Calculated properties

r²SCAN predicts that Ta3B8 in #69 has a density of 9.93 g/cm³, an energy above competing phases of 43 meV/atom, a cohesive energy of 7.25 eV/atom and a states at Fermi level of 0.18 per eV per atom.
r²SCANh, of the electrons alone, at long wavelengths predicts that WNb5Li5O18 in #143 has a birefringence of 0.066 and a refractive index of 2.175.
r²SCAN predicts that the (10-14) surface of Ti3SiC2 in P63/mmc has a surface energy of 2.67 J/m².
Boltzmann equation in r²SCAN gives Sr2AlNbO6 in Fm-3m (temperature: 300) a mean lattice thermal conductivity at 300 K by the Boltzmann equation in r2SCAN of 9.06 W/(m K), a lattice thermal conductivity in r2SCAN at 300 K in the worst direction of 9.10 W/(m K), a ratio of the best direction's lattice thermal conductivity to the worst's at 300 K by the Boltzmann equation in r2SCAN of 1.00, a mean width of the phonons, as a share of their frequency, at 300 K by the Boltzmann equation in r2SCAN of 2.03 % and a share of the lattice thermal conductivity that is tunnelling between modes at 300 K by the Boltzmann equation in r2SCAN of 8.03 %.
r²SCAN predicts that Zn9Cu6Mg2Ca2 in #166 has a bulk modulus of 87 GPa.
r²SCAN+rVV10 gives B3 BeTe a density of 5.06 g/cm³, an energy above competing phases of -461 meV/atom and a cohesive energy of 3.66 eV/atom. Measurements on it find a density of 5.09 g/cm³ and a cohesive energy of 661 kJ/mol, or 3.43 eV per atom (heats of formation).
r²SCAN predicts that CoMnLiSb in #216 has a volume of 13.7 Å³ per atom.
r²SCAN predicts that USr3O6 in #14 has a magnetic moment of 0.00 μB per atom.